Task: estimate the TASK result for a Rh_Cu center (site 1 of 2) in kesterite Cu2ZnGeS4 (1 in 10).
Answer: net spin moment of the cell 2 μB and largest spin moment on one atom 1.323 μB

Q: What does optB88-vdW give for TiTaVNbO8 (Pmm2)?
A: The density of states within about 0.4 eV of the Fermi level is 0.386 states/eV per atom, the spin polarisation near the Fermi level is 27.70 % and the largest spin moment on one atom is 1.658 μB.

Q: What does PBEsol give for Li2BaCaBi2 (C2/m)?
A: The volume is 28.4 Å³ per atom.

Q: What does PBEsol+D3(BJ) give for the (100) face of SrTe3 (P-42_1m) (11.6 Å film)?
A: The surface energy is 0.67 J/m².